{"compound": "YCu4Zn", "space_group": "F-43m", "method": "r2SCAN", "ε_2 at 3 eV excluding the intraband (Drude) term": 11, "ε_2 at 5 eV excluding the intraband (Drude) term": 6.2}
{"compound": "Ca2Ga3Al4Ge", "space_group": "P-4m2", "method": "r2SCAN", "ε_2 at 3 eV excluding the intraband (Drude) term": 25, "ε_2 at 5 eV excluding the intraband (Drude) term": 5.2}
{"compound": "LaMg2Al2", "space_group": "I4/mmm", "method": "r2SCAN", "ε_2 at 0.5 eV excluding the intraband (Drude) term": 30, "ε_2 at 0.75 eV excluding the intraband (Drude) term": 35, "ε_2 at 1 eV excluding the intraband (Drude) term": 40, "ε_2 at 1.25 eV excluding the intraband (Drude) term": 38, "ε_2 at 1.5 eV excluding the intraband (Drude) term": 26, "ε_2 at 2 eV excluding the intraband (Drude) term": 22}
{"compound": "Ag2TeSe3", "space_group": "Immm", "method": "r2SCAN", "ε_2 at 3 eV excluding the intraband (Drude) term": 9.3, "ε_2 at 5 eV excluding the intraband (Drude) term": 5.2}
{"compound": "SrAuIn2", "space_group": "Cmcm", "method": "r2SCAN", "ε_2 at 0.5 eV excluding the intraband (Drude) term": 34, "ε_2 at 0.75 eV excluding the intraband (Drude) term": 46, "ε_2 at 1 eV excluding the intraband (Drude) term": 34, "ε_2 at 1.25 eV excluding the intraband (Drude) term": 27, "ε_2 at 1.5 eV excluding the intraband (Drude) term": 23, "ε_2 at 2 eV excluding the intraband (Drude) term": 19}
{"compound": "MnAl", "space_group": "P4/nmm", "method": "r2SCAN", "ε_2 at 3 eV excluding the intraband (Drude) term": 16, "ε_2 at 5 eV excluding the intraband (Drude) term": 11}
{"compound": "Pd3ZnIn2", "space_group": "P4/mmm", "method": "r2SCAN", "ε_2 at 3 eV excluding the intraband (Drude) term": 8.5, "ε_2 at 5 eV excluding the intraband (Drude) term": 6.9}
{"compound": "La2Pt9Ga", "space_group": "Cmmm", "method": "r2SCAN", "ε_2 at 3 eV excluding the intraband (Drude) term": 14, "ε_2 at 5 eV excluding the intraband (Drude) term": 7.2}
{"compound": "LaMg2PtSi", "space_group": "I4mm", "method": "r2SCAN", "ε_2 at 3 eV excluding the intraband (Drude) term": 11, "ε_2 at 5 eV excluding the intraband (Drude) term": 7.1}
{"compound": "Sc5IrAu4", "space_group": "P4/mmm", "method": "r2SCAN", "ε_2 at 0.5 eV excluding the intraband (Drude) term": 58, "ε_2 at 0.75 eV excluding the intraband (Drude) term": 20, "ε_2 at 1 eV excluding the intraband (Drude) term": 12, "ε_2 at 1.25 eV excluding the intraband (Drude) term": 8.8, "ε_2 at 1.5 eV excluding the intraband (Drude) term": 7.7, "ε_2 at 2 eV excluding the intraband (Drude) term": 5.5}
{"compound": "Au4Zn3", "space_group": "R-3", "method": "r2SCAN", "ε_2 at 3 eV excluding the intraband (Drude) term": 8.7, "ε_2 at 5 eV excluding the intraband (Drude) term": 4.0}
{"compound": "CaAg4In2Ga", "space_group": "R-3m", "method": "r2SCAN", "ε_2 at 0.5 eV excluding the intraband (Drude) term": 78, "ε_2 at 0.75 eV excluding the intraband (Drude) term": 44, "ε_2 at 1 eV excluding the intraband (Drude) term": 34, "ε_2 at 1.25 eV excluding the intraband (Drude) term": 34, "ε_2 at 1.5 eV excluding the intraband (Drude) term": 32, "ε_2 at 2 eV excluding the intraband (Drude) term": 18}
{"compound": "Zr6AuC4", "space_group": "Cmcm", "method": "r2SCAN", "ε_2 at 3 eV excluding the intraband (Drude) term": 11, "ε_2 at 5 eV excluding the intraband (Drude) term": 9.3}
{"compound": "NbFeB4", "space_group": "P6/mmm", "method": "r2SCAN", "ε_2 at 3 eV excluding the intraband (Drude) term": 16, "ε_2 at 5 eV excluding the intraband (Drude) term": 7.8}
{"compound": "FeCo3Al2", "space_group": "P4/mmm", "method": "r2SCAN", "ε_2 at 0.5 eV excluding the intraband (Drude) term": 29, "ε_2 at 0.75 eV excluding the intraband (Drude) term": 24, "ε_2 at 1 eV excluding the intraband (Drude) term": 18, "ε_2 at 1.25 eV excluding the intraband (Drude) term": 22, "ε_2 at 1.5 eV excluding the intraband (Drude) term": 20, "ε_2 at 2 eV excluding the intraband (Drude) term": 22}
{"compound": "Ba2Pd3Ga5", "space_group": "Ibam", "method": "r2SCAN", "ε_2 at 3 eV excluding the intraband (Drude) term": 7.2, "ε_2 at 5 eV excluding the intraband (Drude) term": 5.3}
{"compound": "La2Ir5Ge4", "space_group": "Fmmm", "method": "r2SCAN", "ε_2 at 0.5 eV excluding the intraband (Drude) term": 80, "ε_2 at 0.75 eV excluding the intraband (Drude) term": 32, "ε_2 at 1 eV excluding the intraband (Drude) term": 16, "ε_2 at 1.25 eV excluding the intraband (Drude) term": 15, "ε_2 at 1.5 eV excluding the intraband (Drude) term": 17, "ε_2 at 2 eV excluding the intraband (Drude) term": 15}
{"compound": "VMnCoRu", "space_group": "F-43m", "method": "r2SCAN", "ε_2 at 3 eV excluding the intraband (Drude) term": 24, "ε_2 at 5 eV excluding the intraband (Drude) term": 8.7}
{"compound": "TaNi4Zn3", "space_group": "P4/mmm", "method": "r2SCAN", "ε_2 at 0.5 eV excluding the intraband (Drude) term": 87, "ε_2 at 0.75 eV excluding the intraband (Drude) term": 46, "ε_2 at 1 eV excluding the intraband (Drude) term": 32, "ε_2 at 1.25 eV excluding the intraband (Drude) term": 27, "ε_2 at 1.5 eV excluding the intraband (Drude) term": 24, "ε_2 at 2 eV excluding the intraband (Drude) term": 16}
{"compound": "Zr2CN", "space_group": "P4/mmm", "method": "r2SCAN", "ε_2 at 0.5 eV excluding the intraband (Drude) term": 23, "ε_2 at 0.75 eV excluding the intraband (Drude) term": 17, "ε_2 at 1 eV excluding the intraband (Drude) term": 11, "ε_2 at 1.25 eV excluding the intraband (Drude) term": 6.2, "ε_2 at 1.5 eV excluding the intraband (Drude) term": 4.2, "ε_2 at 2 eV excluding the intraband (Drude) term": 3.5}
{"compound": "MgAgAu4Zn2", "space_group": "R-3m", "method": "r2SCAN", "ε_2 at 0.5 eV excluding the intraband (Drude) term": 66, "ε_2 at 0.75 eV excluding the intraband (Drude) term": 39, "ε_2 at 1 eV excluding the intraband (Drude) term": 21, "ε_2 at 1.25 eV excluding the intraband (Drude) term": 14, "ε_2 at 1.5 eV excluding the intraband (Drude) term": 12, "ε_2 at 2 eV excluding the intraband (Drude) term": 9.8}
{"compound": "La2MgNi4As3", "space_group": "P-4m2", "method": "r2SCAN", "ε_2 at 3 eV excluding the intraband (Drude) term": 8.9, "ε_2 at 5 eV excluding the intraband (Drude) term": 8.0}
{"compound": "Sc2Pd2Al3", "space_group": "C2/m", "method": "r2SCAN", "ε_2 at 0.5 eV excluding the intraband (Drude) term": 69, "ε_2 at 0.75 eV excluding the intraband (Drude) term": 45, "ε_2 at 1 eV excluding the intraband (Drude) term": 39, "ε_2 at 1.25 eV excluding the intraband (Drude) term": 32, "ε_2 at 1.5 eV excluding the intraband (Drude) term": 22, "ε_2 at 2 eV excluding the intraband (Drude) term": 15}
{"compound": "Ba4Ag2Zn", "space_group": "I4/mmm", "method": "r2SCAN", "ε_2 at 3 eV excluding the intraband (Drude) term": 7.0, "ε_2 at 5 eV excluding the intraband (Drude) term": 3.1}